Simulation summary

We ran r2SCAN+rVV10 shifted to the HSE06 gap on C8H8Br2O (space group P2_1, monoclinic) and found that its refractive index at long wavelengths is 1.81, its electronic permittivity is 3.28, its refractive index at 589 nm is 1.86, its birefringence at long wavelengths is 0.172, its birefringence at 589 nm is 0.190 and its Abbe number is 24.

We ran r2SCAN+rVV10 shifted to the HSE06 gap on Ba4Cl2Ge3S9 (space group P6_3, hexagonal) and found that its refractive index at long wavelengths is 2.13, its electronic permittivity is 4.53, its refractive index at 589 nm is 2.21, its birefringence at long wavelengths is 0.012, its birefringence at 589 nm is 0.011 and its Abbe number is 19.

When Cl4Cs2F2Ta (space group C2/m, monoclinic) is calculated with r2SCAN+rVV10 shifted to the HSE06 gap, the refractive index at long wavelengths is 1.68, the electronic permittivity is 2.82, the refractive index at 589 nm is 1.71, the birefringence at long wavelengths is 0.078, the birefringence at 589 nm is 0.098 and the onset of direct absorption at 1 per μm is 2.83 eV.

We ran r2SCAN+U+rVV10 shifted to the HSE06 gap on Br3FMnTl2 (space group Immm, orthorhombic) and found that its refractive index at long wavelengths is 2.15, its electronic permittivity is 4.62, its refractive index at 589 nm is 2.25, its birefringence at long wavelengths is 0.096, its birefringence at 589 nm is 0.102 and its Abbe number is 15.